Computed values

At the VASP (PBE) level, 1e15 cm⁻³ doped InP of thickness 1.15 µm shows a breakdown voltage of 40.3 V, a log10 of the tunnelling current at breakdown of 1.35 A/cm², an electrons' ionisation threshold of 2.79 eV and an electrons' drift velocity at breakdown of 0.636 10⁷ cm/s.
According to PBE bands corrected to HSE06 with PBE electron-phonon scattering, in energy-diffusion and device equations, 20 µm of 3C-BN, doped to 4e15 cm⁻³ has a breakdown voltage of 5930 V.
At the VASP (PBE) level, 1e15 cm⁻³ doped Al$_{3}$GaP$_{4}$ of thickness 0.6 µm shows a breakdown voltage of 34.6 V and an electrons' ionisation threshold of 2.90 eV.
At the VASP (PBE) level, 1e15 cm⁻³ doped Al$_{3}$InP$_{4}$ of thickness 0.6 µm shows a breakdown voltage of 39.3 V and an electrons' ionisation threshold of 2.89 eV.
At the VASP (mBJ) level, a 8-µm-thick zinc-blende SiC drift layer with a doping concentration of 2×10¹⁵ cm⁻³ shows a breakdown voltage of 896 V, an electrons' drift velocity at breakdown of 1.37 10⁷ cm/s and a holes' ionisation threshold of 3.68 eV.
According to diode avalanche simulation with ionisation coefficients from HSE06-matched PBE bands and PBE phonons, 1e15 cm⁻³ doped GeSi of thickness 1 µm has a breakdown voltage of 28.6 V.
At the Quantum ESPRESSO (PBE) level, a 2H-BN layer (10 µm, 5e16 cm⁻³ doping) shows a breakdown voltage of 1460 V, a field at which electrons ionise 10⁴ times per cm of 8.73 MV/cm and a holes' ionisation threshold of 7.11 eV.
At the VASP (PBE) level, a GaIn$_{3}$P$_{4}$ film of thickness 1.4 µm and doping density 3 × 10^16 cm^-3 shows a breakdown voltage of 42.5 V, a log10 of the tunnelling current at breakdown of 0.669 A/cm² and an electrons' drift velocity at breakdown of 0.576 10⁷ cm/s.